DFT results

4H-silicon carbide, nearest-neighbor Si_C–F_i pair, 4H host, defect of charge +1 at the C site having 4 Si atoms 1.89 Å away | r2SCAN (remark: such values missed their lab check; the frozen core may make Si's shifts 10 to 20% too large) | initial-state ΔBE(Si 2p) vs. defect-free crystal (single atom at r = 4.7 Å from defect center) 0.55 eV